Computed values

β-HfNBr [R-3m] by optB86b-vdW → net moment 0.00 μB per atom
monoclinic BaBiO3 [No. 12] by r2SCAN → net moment 0.00 μB per atom
KMoO(PO4)Cl [No. 129] by r2SCAN+U → net moment 0.00 μB per atom
Sr3Al3N5 [No. 2] by HSE06 → net moment 0.00 μB per atom
Na2HfTe3 [No. 12] by r2SCAN+rVV10 → net moment 0.00 μB per atom
Zn4Ti5GeO16 [No. 8] by r2SCANh → net moment 0.00 μB per atom
Ni5Ge3 [No. 15] by revTPSS → net moment 0.00 μB per atom
ZrTe2 [No. 164] by vdW-DF-cx → net moment 0.00 μB per atom
Zn8CrTi7N16 [No. 1] by r2SCAN (remark: the magnetic order is undecided) → net moment 0.06 μB per atom
SmPdSn [No. 62] by r2SCAN (remark: 4f moments left out) → net moment 0.00 μB per atom
GaSiSb [No. 164] by r2SCAN+rVV10 → net moment 0.00 μB per atom
Y3H2 [No. 194] by r2SCAN+rVV10 → net moment 0.00 μB per atom
Sr5Si2N6 [No. 15] by HSE06 → net moment 0.00 μB per atom
TiTaOs2 [Fm-3m] by r2SCAN+rVV10 → net moment 0.00 μB per atom
Zr4Rh7Ge6 [Im-3m] by r2SCAN → net moment 0.00 μB per atom
LaCu3 [Pnma] by r2SCAN → net moment 0.00 μB per atom
Tm5Si3C [No. 193] by r2SCAN (remark: 4f moments left out) → net moment 0.00 μB per atom
Ag8Hg3PdSn4Se16 [No. 8] by r2SCAN+rVV10 → net moment 0.00 μB per atom
Li3LaAs2 [P-3m1] by r2SCAN → net moment 0.00 μB per atom
Ag2CdGeTe4 [No. 82] by HSE06 → net moment 0.00 μB per atom
Ag16Cu8P8TeS31 [No. 1] by r2SCANh → net moment 0.00 μB per atom
GaMoO2 [P2/c] by r2SCAN+rVV10 → net moment 0.00 μB per atom
InAsSe [No. 62] by r2SCAN+rVV10 → net moment 0.00 μB per atom
Pb4(CO3)I6·H2O [No. 11] by r2SCAN+rVV10 → net moment 0.00 μB per atom